{"compound": "TlGaO2", "space_group": "R32", "method": "r²SCAN+rVV10", "volume per atom [Å³ per atom]": 15}
{"compound": "CsLiO2", "space_group": "Cmme", "method": "r²SCAN+rVV10", "computed minimum direct band gap [eV]": 3.51}